First-principles data

1. β-Si₃N₄(0001) termination carrying 6.0 NH₂ + 6.0 NH per nm², N atom (in H4NSi; bonded to 2 H and Si; accepting an H bond from N) of the adsorbed product of the step N-SiH2I* + NH3 → N-SiH2(NH2)* + HI (earlier: SiH2I2 binds at N-H and loses I as HI), adsorbed at an areal density of 0.67/nm²: r2SCAN ΔSCF on r2SCAN+rVV10 geometries (remark: not checked against measurements; the product may have lower forms) core-level N 1s binding-energy shift (relative to N bonded to 3 H in gaseous NH3) -2.28 eV, initial-state part of the N 1s shift (relative to N bonded to 3 H in gaseous NH3) -0.27 eV, final-state (screening) part of the N 1s shift (relative to N bonded to 3 H in gaseous NH3) -2.01 eV
2. (101)-oriented α-cristobalite SiO₂ with a single-silanol surface concentration of 4.9 × 10¹⁴ cm⁻², N atom (in a molecule with no bond to the surface; bonded to C and N; accepting an H bond from O) of intact adsorbed 1,2,4-triazole, adsorbed at an areal density of 0.61/nm²: r2SCAN ΔSCF on r2SCAN+rVV10 geometries (remark: not checked against measurements) core-level N 1s binding-energy shift (relative to N bonded to C and N in gaseous triazole) 0.36 eV, initial-state part of the N 1s shift (relative to N bonded to C and N in gaseous triazole) 1.25 eV, final-state (screening) part of the N 1s shift (relative to N bonded to C and N in gaseous triazole) -0.89 eV